compound; space group; theory; refractive index in the long-wavelength limit; ion-clamped dielectric constant; real refractive index (589 nm); optical birefringence (λ → ∞); birefringence at a wavelength of 589 nm; constringence
CdSr2BaBr8; P2/m; r2SCAN+rVV10 shifted to the HSE06 gap; 1.78; 3.18; 1.82; 0.026; 0.027; 31